DFT results

When the reaction MoO2(acac)2* + O* → MoO2(CH3C(O)CC(CH3)O)(acac)* + OH* on Mo(110) (acac: acetylacetonate) is calculated with RPBE//rev-vdW-DF2 (remark: this method puts whole depositions too far uphill; close to its periodic image, so may depend on the cell's size), the ΔE of reaction with adsorbates at infinite separation is 1.17 eV.

When an O atom (bonded to 1 In and 2 Ga; 3.38 Å from the defect) at interstitial H (charge +1; as a hydroxyl; nearest metals Ga at 2.5 Å, Ga at 2.6 Å, In at 2.7 Å, In at 3.0 Å and In at 3.0 Å) in a-In-Ga-O (cation ratio In:Ga = 1:1) is calculated with r2SCAN (remark: such values missed their lab check; a learned potential made the glass), the ¹⁷O NMR quadrupolar coupling parameter C_Q is 4.89 MHz and the η (EFG) is 0.23.

When orthorhombic Al2Sr3Ge2 (Immm) (r2SCAN-optimized geometry with lattice parameters a < b < c) is calculated with r2SCAN + SOC, the ballistic conductance per unit area across the (001) plane is 0.0454 ×10¹⁵ S/m², the ballistic conductance per unit area across the (100) plane is 0.232 ×10¹⁵ S/m², the ballistic conductance per unit area across the (010) plane is 0.176 ×10¹⁵ S/m², the ballistic conductance per unit area across the (110) plane is 0.223 ×10¹⁵ S/m², the ballistic conductance per unit area across the (101) plane is 0.227 ×10¹⁵ S/m² and the ballistic conductance per unit area across the (011) plane is 0.172 ×10¹⁵ S/m².

We ran rev-vdW-DF2 on r2SCAN+rVV10 geometries on the reaction Si-CH3 + CH3OH → Si-OCH3 + CH4 of one molecule with one Si-CH3 bond in a-SiCN:H with 39 at.% H (modeled as Si36N22C28H54) (at one 1.86 Å Si–C linkage selected for a low-energy saddle point, target Si bonded to 2 N and 2 C, leaving C to 3 H and 1 Si, with Si–C–X angles of 110°, 111° and 112°) (remark: not checked against measurements; the glass is a bond-switching model) and found that its energy of the molecular precursor state relative to the gas-phase molecule plus the empty glass is -0.43 eV.